Computed values

## trigonal AlIn5N6 [P3m1, no. 156], neutral Al on the In site (site 4 of 5), 36 atoms per supercell, pure elements as reference
TPSS results
remark: doubtful: it includes the strain energy of another functional's geometry
ΔE_f: -3.19 eV

## hexagonal N6NbTa2V3 [P-6, no. 174], neutral vanadium on the Ta site (site 2 of 2), 36 atoms per supercell, pure elements as reference
mBEEF results
remark: doubtful: it includes the strain energy of another functional's geometry
ΔE_f: 0.58 eV

## hexagonal CMo2N2Ta [P-6m2, no. 187], neutral vacant Ta site, 24 atoms per supercell, pure elements as reference
DFT-r2SCAN results
ΔE_f: 2.69 eV

## FePdNi [I4mm], neutral Fe vacancy, 27-atom cell, from the pure elements
r²SCAN+rVV10 results
ΔE_f: 1.77 eV

## Na2Ga2SSe3 [C2], neutral Ga vacancy, 48-atom cell, from the pure elements
SCAN+rVV10 results
remark: doubtful: it includes the strain energy of another functional's geometry
ΔE_f: 3.88 eV

## tetragonal SnTiZr2 [P4/mmm, no. 123], neutral Ti on the Sn site, 32 atoms per supercell, pure elements as reference
DFT-HSE06 results
remark: doubtful: it includes the strain energy of another functional's geometry
ΔE_f: 1.53 eV

## trigonal IrSb2Sc6 [P31m, no. 157], neutral vacant Sc site (12-fold site), 27 atoms per supercell, pure elements as reference
DFT-HSE06 results
remark: doubtful: it includes the strain energy of another functional's geometry
ΔE_f: 1.88 eV

## orthorhombic Ge11Sn [C222, no. 21], neutral Sn on the Ge site (site 5 of 5), 24-site supercell, μ_Sn at the Sn-rich limit
PET-OMAD-S (machine-learned potential) results
ΔE_f: 0.24 eV